{"compound": "a-InGaZnO4 (cooling rate 270 K/ps)", "system": "Ga atom (with a share of the trapped electrons; neighbours O at 1.86, 1.87 and 1.90 Å; nearest metal Ga at 2.37 Å; 4.18 Å from the defect) at interstitial H (charge -1; as a hydroxyl; nearest metals Ga at 2.3 Å, Ga at 2.6 Å, In at 2.9 Å, Ga at 2.9 Å and Zn at 3.0 Å)", "method": "LAK ΔSCF on r²SCAN geometries", "remark": "not checked against measurements; a learned potential made the glass; metals trap two of the electrons, and in HSE06 such forms are almost never as stable as charge +1; includes a lasting rearrangement of the glass; without the cell's charged background, about 0.2 eV higher per unit of positive charge", "ΔEB(Ga 2p) with respect to the pristine-film Ga average [eV]": -0.45}